## Mo4SSe4Te3 [Cm], neutral Mo_Se (site 4 of 4), 24-atom supercell
evGW0@r2SCAN results
calculated maximum gap around the Fermi energy: 0.500 eV
calculated occupied-unoccupied gap: 0.500 eV

## Y2Sc3In3N8 [C2/m], Lu_Y, 1 out of 4
DD-r2SCANH+SOC results
calculated maximum gap around the Fermi energy: 2.580 eV
calculated occupied-unoccupied gap: 2.580 eV

## Y2CN2O2 [P63/mmc], neutral C vacancy, 42-atom cell
HSE06 results
calculated maximum gap around the Fermi energy: 2.782 eV
calculated occupied-unoccupied gap: 2.302 eV
net spin magnetic moment per cell: 2 μB
largest local spin magnetic moment μ_spin: 0.399 μB

## BaPbOsO6 [P312], neutral Pb_i, 27-atom supercell
PBEsol results
remark: doubtful
calculated maximum gap around the Fermi energy: 0.688 eV

## ScTl2BiS4 [P2/m], neutral H interstitial, 32-atom cell
r²SCAN results
calculated maximum gap around the Fermi energy: 1.024 eV
calculated occupied-unoccupied gap: 0.000 eV

## In2CrMnO6 [P1], N_O (site 4 of 6), 1 out of 18
HSE06 results
calculated maximum gap around the Fermi energy: 2.182 eV
calculated occupied-unoccupied gap: 2.182 eV
net spin magnetic moment per cell: 20 μB
largest local spin magnetic moment μ_spin: 3.512 μB

## Sb3GaSe6 [Cmc2_1]
r2SCAN+D3(BJ) results
calculated maximum gap around the Fermi energy: 0.610 eV
calculated occupied-unoccupied gap: 0.610 eV

## silica (SiO2) [C2/m], Se_O (site 2 of 8), 1 out of 24
DD-RSH-CAM results
calculated maximum gap around the Fermi energy: 8.464 eV
calculated occupied-unoccupied gap: 8.464 eV
lab value: undoped SiO2 (phase not stated): band gap 9.0 eV (indirect)

## PbZr3O7 [P2_1/m], N_O (site 6 of 7), 1 out of 28
HSE06 results
remark: doubtful: a hybrid seldom loses a moment, so this one has probably kept a false state from its start
calculated maximum gap around the Fermi energy: 3.936 eV
calculated occupied-unoccupied gap: 0.000 eV
net spin magnetic moment per cell: 0.000 μB
largest local spin magnetic moment μ_spin: 0.000 μB

## Li3RhH4 [Cmcm], Co_Rh, 1 out of 8
HSE06 results
calculated maximum gap around the Fermi energy: 0.679 eV
calculated occupied-unoccupied gap: 0.679 eV

## YGaAl6N8 [P-42m]
GW (G0W0 from PBE) results
calculated maximum gap around the Fermi energy: 3.586 eV
calculated occupied-unoccupied gap: 3.586 eV

## Cd3AsCl2Br [Pm], Te_Cl (2-fold site), 1 out of 8
HSE06 results
calculated maximum gap around the Fermi energy: 0.916 eV
calculated occupied-unoccupied gap: 0.711 eV
net spin magnetic moment per cell: 1 μB
largest local spin magnetic moment μ_spin: 0.640 μB